Computed values

| compound | space group | method | lowest ω_opt(Γ) (< 0 if imaginary) [1/cm] |
|---|---|---|---|
| Ba6MgAu | I4/mmm | PET-OMat-S (machine-learned potential) | 27.99 |
| Au2ZnSiSe2Te2 | C2 | PBEsol | 33.03 |